Computed values

At the HSE06 level, CuBaSi(11-20) surface (space group P-6m2) (6.2-Å-thick slab) shows an electron work function of 2.66 eV.

According to GGA-PBEsol, a (100)-oriented film of ZnRhSr (around 9 Å in thickness, indices relative to the ordered structure's axes, outermost Rh exchanged for Cu) has an electron work function of 3.12 eV.